Computed values

ordered Rb0.5Na0.5CuH2 (F-43m, no. 216)
functional: r²SCAN
conduction-band effective mass: 0.52 m₀

barium molybdenum sulfide BaMoS4 (I41/a, no. 88), +1.6% isotropic strain within the (001) plane
functional: AM05
calculated VBM–CBM gap: 1.10 eV

Sc4P3S (Cmmm, no. 65), -0.8% isotropic strain within the (100) plane
functional: r²SCAN
maximum first-shell bond length around scandium: 2.671 angstrom
strain along the (100) plane normal: 0.463 %

ordered Mg0.5Zn0.5MoO4 (P2, no. 3), strained +1.5% in shear between [010] and [001]
functional: mBJ
remark: doubtful: the differences between the cells may be largely numerical noise or rounding
conduction-band effective mass: 1.94 m₀